Calculated properties

Fe1 Ge2 O9 Sr3 [P-3m1] was studied in r2SCAN+U, where its imaginary dielectric function ε2 (interband only) at 0.5 eV equals 24, its imaginary dielectric function ε2 (interband only) at 0.75 eV equals 5.2, its imaginary dielectric function ε2 (interband only) at 1 eV equals 6.9, its imaginary dielectric function ε2 (interband only) at 1.25 eV equals 3.0, its imaginary dielectric function ε2 (interband only) at 1.5 eV equals 1.7 and its imaginary dielectric function ε2 (interband only) at 2 eV equals 1.1.